Computed values

GeSi₂N₄ [Imma], -0.8% equibiaxial strain in (001)
functional: PBEsol
distance from Ge to its farthest first-shell neighbor: 1.984 angstrom
strain along the (001) plane normal: 0.594 %

gold dioxide [Cmcm]
functional: PBEsol
remark: doubtful: it includes the strain energy of another functional's geometry
E_f: 0.21 eV atom⁻¹

Ba2SnTiO6 [Amm2], +1.5% uniaxial strain along [001]
functional: PET-OMAD-S (machine-learned potential)
V/N: 13.6 Å^3/atom

low quartz (silicon dioxide), +2% equibiaxial strain in (0001)
functional: PBE
lowest q = 0 optical phonon frequency ν_opt (minus sign if imaginary): 94.49 cm⁻¹
average high-frequency dielectric constant: 2.375
lab value: unstrained SiO2 (α-quartz, P3121): electronic permittivity 2.4

Na₃HF₂ [C2/m], uniaxial strain ε = +0.8% along [100]
functional: PBE
remark: doubtful
hole eff. mass (directional harmonic avg.): 3.164 m_e

Cs₂TaNbS₆ [Fm-3m]
functional: PET-MAD-S 1.6+D3(BJ) (machine-learned potential)
E_f: -1.28 eV atom⁻¹

K₂SeBr₃I₃ [R3m]
functional: PET-OMat-S (machine-learned potential)
E_f: -0.89 eV atom⁻¹

Li2BiVO6 [P4/m], on the lattice of Li2BiNbO6
functional: LDA
calculated band gap: 0.00 eV